Computed values

Task: estimate the RPBE//rev-vdW-DF2 result for the decomposition of surface-bound CCF3 to surface-bound CCF2 and fluorine adatom on Ir(100).
Answer: forward activation barrier from the adsorbed reactant 1.16 eV

Q: What does DFT (r2SCAN) give for an In atom (bonded to 5 O; 2.49 Å from the defect) at interstitial H (charge -1; as a hydroxyl; nearest metals Ga at 2.3 Å, In at 2.5 Å, Ga at 2.5 Å, In at 2.6 Å and In at 2.9 Å) in amorphous In-Ga-Zn oxide (In:Ga:Zn = 3:2:1) (remark: such values missed their lab check, which had only other elements; a learned potential made the glass; metals trap two of the electrons, and in HSE06 such forms are almost never as stable as charge +1; includes a lasting rearrangement of the glass)?
A: The indium-115 quadrupolar coupling C_Q is 198 MHz and the asymmetry parameter η of the electric field gradient tensor is 0.49.

Q: What does r2SCAN with semicore states give for an O atom (bonded to 2 In, 1 Ga and 1 Zn at 1.82 to 2.25 Å) in a-In–Ga–Zn–O with cation ratio In:Ga:Zn = 5:1:6 (defect-free, melt-quenched sample 6) (remark: such values missed their lab check; a learned potential made the glass)?
A: The C_Q (e²qQ/h) of ¹⁷O is 3.48 MHz.

Task: estimate the LAK on r2SCAN geometries result for a Zn atom (bonded to 4 O; 2.90 Å from the defect) at an O vacancy with one H 2.9 Å away (charge -1; as H on metal; the missing O was bonded to 4 Zn; the metals nearest to the vacant site are Zn at 1.1 Å, Zn at 1.6 Å, Zn at 2.2 Å, Zn at 3.2 Å and Zn at 3.3 Å) in a-In–Ga–Zn–O with cation ratio In:Ga:Zn = 1:1:4 (remark: such values missed their lab check; a learned potential made the glass; metals trap two of the electrons, and in HSE06 such forms are almost never as stable as charge +1; includes a lasting rearrangement of the glass).
Answer: electric quadrupole interaction constant C_Q(⁶⁷Zn) 20.2 MHz